{"compound": "a-InGaZnO4 (6.9 OH/nm²)", "system": "Mo atom (in F4Mo; bonded to 4 F, and to 2 O of the surface) of the adsorbed product of the step O-H* + O-MoF5* → (O)2MoF4* + HF (earlier: MoF6 binds at O-H and loses F as HF), coverage = 0.86/nm2", "method": "r2SCAN ΔSCF on r2SCAN+rVV10 geometries", "remark": "not checked against measurements; one small patch, and a learned potential made the glass; the surface is metastable, as it has a lower form; the product may have lower forms; less sure for a transition metal in a compound", "Mo 3d5/2 binding-energy shift excluding final-state relaxation, relative to Mo coordinated to 6 F in gaseous MoF6 [eV]": -2.84}
{"compound": "gas-phase reaction RuO4 + SiCl(OSiH3)3 → RuO3(OSi(OSiH3)3)Cl", "system": "second reactant: a molecular model of a chloride; surface modeled: silica", "method": "transition-state theory with Eckart tunneling on ωB97M-V//ωB97X-D3(BJ)", "remark": "not checked against measurements", "base-10 logarithm of the high-pressure-limit probability of reaction per collision at 100 °C": -24.8, "base-10 logarithm of the high-pressure-limit probability of reaction per collision at 200 °C": -20.8, "base-10 logarithm of the high-pressure-limit probability of reaction per collision at 300 °C": -18.2, "base-10 logarithm of the high-pressure-limit probability of reaction per collision at 400 °C": -16.3}
{"compound": "gas-phase dissociation MgCp(NHtBu)⁺ → Mg(NHtBu)⁺ (rearranged) + Cp", "method": "ωB97M-V//ωB97X-D3(BJ)", "remark": "not checked against measurements", "dissociation energy (T = 0 K) [eV]": 2.99}
{"compound": "BiSbTe3", "space_group": "P2/m", "system": "Ga substitutional on Bi (Ga_Bi), atomically ordered alloy", "method": "HSE06 hybrid DFT", "remark": "a further charge may be stable; a charge may not be stable; a lower state may be missing; this method missed its lab check", "lowest charge state that is stable [e]": -2}
{"compound": "formation of Ta(O)(OH)2(OP(O)(OH)2) and Ta(O)(OH)2(NH2) from Ta(O)(OH)2(NHTa(O)(OH)2) and H3PO4 in water", "system": "purely implicit solvation in pure water, undissociated molecules at 1 M", "method": "DLPNO-CCSD(T)/CBS//B3LYP-D4 plus ωB97M-V/SMD solvation", "remark": "checked against only a few measurements", "Gibbs free energy of reaction at 25 °C [kJ/mol]": -50.1}
{"compound": "non-crystalline Ga2O3", "system": "O atom (bonded to 4 Ga at 1.89 to 2.30 Å), non-defective cell, melt-quench realization 7", "method": "LAK on r2SCAN geometries", "remark": "such values missed their lab check; a learned potential made the glass", "¹⁷O NMR quadrupolar coupling parameter C_Q [MHz]": 2.72}
{"compound": "reactant complex of the gas-phase oxidative addition Ir(EtCp) + HBr → IrH(EtCp)Br", "system": "in the S = 1 spin state", "method": "ωB97M-V//ωB97X-D3(BJ)", "remark": "not checked against measurements; strong spin-orbit coupling is left out", "enthalpy at 298 K with respect to the infinitely separated reactants [kJ/mol]": -96.4}
{"compound": "a-In-Ga-O (cation ratio In:Ga = 1:5)", "system": "O atom (bonded to 2 In and 1 Ga; 1.52 Å from the defect) at interstitial H (charge +1; as a hydroxyl; nearest metals Ga at 2.3 Å, Ga at 2.5 Å, In at 2.8 Å, Ga at 2.8 Å and In at 3.3 Å)", "method": "r2SCAN meta-GGA", "remark": "such values missed their lab check; a learned potential made the glass; includes a lasting rearrangement of the glass", "¹⁷O NMR quadrupolar coupling parameter C_Q [MHz]": -3.18, "EFG asymmetry parameter η": 0.78}